Calculated properties

crystal & space group & theory & theoretical smallest direct gap [eV] \\
\hline
B2NP & P3m1 & DFT (LDA) & 1.238 \\